Task: estimate the r²SCAN on HSE06 geometries result for a missing Al atom neighboring substitutional C on the Al site in corundum (Al2O3) (defect charge +3, electron spin 5/2, point symmetry ~C1).
Answer: net spin on all the Al atoms -0.09 electrons, net spin on all the C atoms 0.00 electrons and net spin on all the O atoms 5.09 electrons